* 21R-SiC: GGA-PBE energy difference ΔE with respect to the P63mc phase 0.08 meV atom⁻¹